formula  symmetry  system  method  calculated band gap [eV]
TaLaPb2O6  C2/m, No. 12  -  vdW-DF2  2.09
NiAs-type NbS  P63/mmc, No. 194  at 7.5 GPa  HSE12s  0.00